First-principles data

When SiH2(NHtBu)2 adsorbed on bare β-Ga2O3(010) (coverage 0.49 per nm², intact) is calculated with r2SCAN+rVV10 (remark: the surface is metastable, as it has a lower form; at best metastable, as a reacted form is lower in r2SCAN+rVV10; a bond of the surface opens), the shortest bond from adsorbate N to surface Ga is 1.94 Å, the shortest bond from adsorbate Si to surface O is 1.67 Å, the largest change in Si-N bond length on adsorption is 0.307 Å, the largest change in C-N bond length on adsorption is 0.056 Å and the largest change in N-H bond length on adsorption is 0.017 Å.